Calculated properties

| compound | case | method | remark | adsorption energy (negative if bound) [eV] |
|---|---|---|---|---|
| SiH2Cl2 adsorbed on the clean m-ZrO2(001) surface | undissociated, 0.93 molecules/nm² | r2SCAN+rVV10 | not checked against measurements; the surface is metastable, as it has a lower form; at best metastable, as a reacted form is lower in r2SCAN+rVV10; a bond of the surface opens | -2.32 |